Simulation summary

| Crystal | Space group | System | Functional | Remark | Result |
|---|---|---|---|---|---|
| hexagonal BN | - | Si_B-O_N complex, at the measured lattice, charge -1, spin 1/2, about C1 symmetry, nucleus: B with 3 N at 1.43 to 1.47 Å, 2.87 Å from the atom with the most spin | PBEsol on HSE06 geometries | this charge is never the stable one | isotropic ¹¹B hyperfine coupling a 7.65 MHz; axial ¹¹B hyperfine coupling b (A∥ = a + 2b) 0.68 MHz; quadrupole coupling eQVzz/h of ¹¹B 3.35 MHz; net spin on the atom (in its Voronoi cell) 0.007 electrons |
| the gas-phase dissociative ionization e⁻ + CrO2(NMe2)2 → CrO(NMe2)2⁺ + O + 2 e⁻ | - | - | ωB97M-V//ωB97X-D3(BJ) | not checked against measurements; the double hybrid and the other functionals disagree; spin-contaminated | thermochemical threshold energy at 0 K 11.63 eV |
| amorphous multicomponent oxide with In, Ga and Zn cations in a mole ratio of 2:3:1 | - | Ga atom (bonded to 4 O; 3.96 Å from the defect) at interstitial H (charge +1; as a hydroxyl; nearest metals Zn at 2.3 Å, Zn at 2.4 Å, Ga at 2.4 Å, Ga at 2.5 Å and In at 3.0 Å) | LAK on r2SCAN geometries | such values missed their lab check; a learned potential made the glass | quadrupole coupling C_Q of ⁷¹Ga 21.6 MHz |
| amorphous Ga-Zn mixed oxide with a molar Ga-to-Zn ratio of 1:2 | - | Zn atom (bonded to 4 O; 2.45 Å from the defect) at an O vacancy holding one H (charge +1; as H on metal; the missing O was bonded to 1 Ga and 3 Zn; nearest metals Ga at 1.8 Å, Zn at 2.3 Å, Zn at 2.4 Å, Zn at 2.5 Å and Zn at 3.6 Å) | r2SCAN | not checked against measurements; a learned potential made the glass; without the cell's charged background, about 0.2 eV higher per unit of positive charge; with the core hole its sign may differ | initial-state Zn 1s binding-energy shift (relative to its element's mean in the defect-free film) 0.09 eV; initial-state Zn 1s binding-energy shift (relative to the same atom without the defect) -0.33 eV |
| α-cristobalite SiO2(101) with 4.9 single silanols per nm² | - | band of the C-C stretch of CH bonded to two C and Ru (the lower in wavenumber of 2 such; one mode per cell) at the reacting site before the step O-Ru(C5H5)* + HCOOH → O-Ru(O2CH)* + CpH (earlier: RuCp2 binds at O-H and loses Cp as CpH), 1.6 nm² cell | r2SCAN+rVV10 | such values missed their lab check in r2SCAN+rVV10 | harmonic wavenumber 1119 cm-1; harmonic wavenumber with D in place of H 1061 cm-1 |
| amorphous SiO2 between TaN(001) electrodes with 4.0 more O per nm² | - | added N atom (bonded to 1 Si at 1.69 Å and 1 Ta at 1.78 Å with an angle of 129°; 2.0 Å into the amorphous SiO2 from the electrode's outer plane) at interstitial N (2.0 Å into the amorphous SiO2 from the electrode's outer plane) in a stack | r2SCAN | one small model of the interface; atoms move off their sites | Bader charge of N (ground state) -1.62 e; gain of electrons on the atom with a core hole (in the bands within about 1 eV of the Fermi level) 0.00 |
| ordered Hf0.5Zr0.5O2 | Pc | H_i-Y_Zr complex, net magnetization 1 μB (q = -1), 0 μB (q = -2), metastable geometry for q = -2 | r2SCAN | one charge is never the lowest (negative U); such values missed their lab check | relaxation energy (charge -1, from the geometry of charge -2) 1.88 eV |
| alpha-quartz GeO2 | P3121 | F on O's site next to Y on Ge's site, charge +1, spin 1/2, about C1 symmetry, nucleus: O with 1 Ge at 1.80 Å and 1 Y at 2.63 Å, with the most spin | r2SCAN on HSE06 geometries | - | quadrupole coupling eQVzz/h of ¹⁷O -13.5 MHz; net spin on the atom (in its Voronoi cell) 0.895 electrons |
| SiC | P63mc | Si on C's site at the threading edge (a-type) dislocation, 4H polytype, Burgers vector 1/3⟨11-20⟩, line along [0001], glide plane (1-100), lowest core structure found, one defect per 10.1 Å of line | HSE06 on r2SCAN geometries | the same calculation in r2SCAN missed its lab check in Si; the clean core has a lower form, which was corrected for; may not be converged with the cell's size; a better reconstructed core would probably bind less | binding energy to the dislocation (positive if they attract, charge 0) 5.61 eV; binding energy to the dislocation (positive if they attract, charge +1) 6.59 eV |
| Cu(100) (clean surface) | - | surface Cu atom (bonded to 8 Cu, and to O of the adsorbate; 0.1 Å above the adsorbate-free surface's top heavy atom) beside intact adsorbed HCOOH, adsorbed at an areal density of 0.99/nm² | r2SCAN ΔSCF on r2SCAN+rVV10 geometries | - | core-level Cu 2p3/2 binding energy (from the Fermi level, calibrated to one measured line) 932.39 eV; core-level Cu 2p3/2 binding-energy shift (relative to the substrate's own line) -0.41 eV; initial-state part of the Cu 2p3/2 shift (relative to the substrate's own line) -0.55 eV; final-state (screening) part of the Cu 2p3/2 shift (relative to the substrate's own line) 0.14 eV |
| SiBrCl2_ad → SiBrCl_ad + Cl_ad on the (010) facet of ScSi terminated by both Sc and Si (axis lengths c < a < b) | - | - | optB88-vdW//rev-vdW-DF2 | the same calculation in rev-vdW-DF2 missed its lab check; the barrier may be too low, as DFT didn't follow the whole path | activation barrier from the adsorbed reactant 0.07 eV |
| trigonal YOF | - | Ir_Y center | r2SCAN with HSE06 band edges | a charge may not be stable; the carriers may be the host's own | highest stable charge 4 e |
| a free-standing (111) film of 6 cation layers cut from polar orthorhombic (Pca21) ZrO2 | - | polar axis c, with 1 × (OH⁻ added on the positive face and H⁺ added on the negative face), doped with 2 Gd for Zr and 1 O vacancy per 46 Å² cell, dopants in the middle layers | r2SCAN+rVV10 | not checked against measurements; the doped film is only metastable | mean effective coordination number of Gd 7.7; mean bond length of Gd 2.354 Å; mean Bader charge of Gd 2.13 e; shortest distance from Gd to Gd 3.67 Å; shortest distance from Gd to O vacancy 3.47 Å; mean change in the bond vectors far from the dopants 0.14 Å |
| amorphous Ga-Zn mixed oxide with a molar Ga-to-Zn ratio of 2:1 | - | O atom (of a hydroxyl; neighbours Ga at 1.84 Å (which has 4 O), Zn at 1.89 Å (4 O); H at 0.987 Å; 0.99 Å from the defect) at interstitial H (charge +1; as a hydroxyl; nearest metals Zn at 2.4 Å, Ga at 2.5 Å, Ga at 2.8 Å, Ga at 2.8 Å and Ga at 2.9 Å), broadening of 1 eV, energy axis shifted so the ZnO peak matches experiment | r2SCAN with a full core hole | not checked against measurements; a learned potential made the glass; includes a lasting rearrangement of the glass | peak cross-section of the O K-edge absorption (1st of 2 peaks) 1.30 Mb; peak cross-section of the O K-edge absorption (2nd of 2 peaks) 1.45 Mb |
| alpha-Al2O3 | R-3c | Zn_Al-C_Al complex, charge +2, spin 1, about C1 symmetry, nucleus: O with 3 Al at 1.79 to 1.88 Å, 2.51 Å from the atom with the most spin | HSE06 | - | net p spin on the atom (in its PAW sphere) 0.061 electrons |
| O3(ads) on C2H5-precovered Ru(0001) with a C2H5 areal density of 4.9 × 10^14 cm⁻² | - | lateral cell area: 1.02 nm² | RPBE//rev-vdW-DF2 | the same calculation in rev-vdW-DF2 missed its lab check on clean surfaces; includes a transfer of charge that depends on the cell, and is probably overstated; an adsorbed state may be short-lived; only a state on top of the layer, and a chemisorbed one may have been missed; it may split as it lands; the layer has a lower arrangement that the search missed; the search may have missed a lower arrangement of the layer | adsorption energy (negative if bound) -0.41 eV |
| fluorinated cubic bixbyite In2O3(111) with 3.4 bridging F/nm² | - | recoil ejection of O from the surface, one run with a 7.463 eV kick on the O atom 0.63 Å under the highest atom, 3-fold O-In bonded to the surface, 50° from the outward normal at a random open azimuth, 1.78 nm² surface cell at 0 K | r2SCAN molecular dynamics | - | kinetic energy of the O along the normal (at 9.05 fs) 3.05 eV; kinetic energy of the O along the normal (at 17.58 fs) 2.92 eV; kinetic energy of the O along the normal (at 26.25 fs) 1.97 eV; kinetic energy of the O along the normal (at 38.73 fs) 0.97 eV; kinetic energy of the O along the normal (at 54.97 fs) 0.43 eV; kinetic energy of the O along the normal (at 84.12 fs) 0.17 eV |
| aqueous cleavage of the Si-Si bond of SiH3-SiH3 (a cluster model of silicon) by water | - | cluster-continuum, 1 added explicit waters, pure H2O, direct pathway without adduct intermediate | ωB97M-V/SMD//B3LYP-D4 | this method missed its lab check | Gibbs energy barrier at 25 °C (largest rise from the reactants or any minimum reached first) 154.2 kJ/mol; log10 of the Eyring rate per bond in s⁻¹ (25 °C, in pure water) -14.2 |
| rutile SnO2 | - | Hg_Sn center, charge +1, spin 1/2, about C2h symmetry, nucleus: Hg with 6 O at 2.04 to 2.21 Å, part of the defect, 2.21 Å from the atom with the most spin | HSE06 | the isotropic part lacks core polarization | isotropic ¹⁹⁹Hg hyperfine coupling a -1135 MHz; axial ¹⁹⁹Hg hyperfine coupling b (A∥ = a + 2b) 93.3 MHz |
| BF/Ir(100) adsorption system | - | - | r2SCAN+rVV10//rev-vdW-DF2 | the same calculation in rev-vdW-DF2 missed its lab check | formation energy (against BH3(g), HF(g) and H2(g)) -3.91 eV |
| GaN (gallium nitride) | - | Rh_i center, charge -1, atom: N with 3 Ga at 1.85 to 1.95 Å and 1 Rh at 2.08 Å, 2.1 Å from the defect | r2SCAN ΔSCF | such values missed their lab check | core-level N 1s binding-energy shift (relative to the perfect crystal) -1.46 eV; initial-state part of the N 1s shift (relative to the perfect crystal) -1.20 eV; final-state (screening) part of the N 1s shift (relative to the perfect crystal) -0.26 eV |
| a-InGaZnO4 with 6.9 OH/nm² | - | reaction O-H* + O-GaEt2* → (O)2GaEt* + C2H6 (later ligand exchange; following O-H* + GaEt3 → O-GaEt2* + C2H6; the grafted Ga is bonded to two O of the surface), lateral cell area of 1.16 nm² | ωB97M-V//r2SCAN+rVV10 | r2SCAN+rVV10 missed its lab check on barriers; a higher saddle may lie on the way; a lower path may exist; one patch of a glass that a learned potential made | activation barrier 1.91 eV; reverse barrier (from the adsorbed products) 0.96 eV |
| Au on Ti's site in amorphous Ti47N33O20 | - | mean over sites | PBEsol on r2SCAN geometries | not checked against measurements; a learned potential made the glass; some hops don't start from their lowest state; only 2 sites gave a value; sites were chosen for an easy hop of the host's atom | barrier to hop into a neighbouring Ti vacancy 1.05 eV |
| monoclinic HfO2 | P2_1/c | W_Hf-S_O complex, charge 0, spin 1, on the O site with 3 Hf at a mean 2.08 Å, about C1 symmetry, nucleus: Hf with 7 O at 2.04 to 2.25 Å, 3.34 Å from the atom with the most spin | HSE06 | hardly checked against measurements for such a metal; the isotropic part lacks core polarization | isotropic ¹⁷⁷Hf hyperfine coupling a 8.71 MHz; axial ¹⁷⁷Hf hyperfine coupling b (A∥ = a + 2b) -0.26 MHz |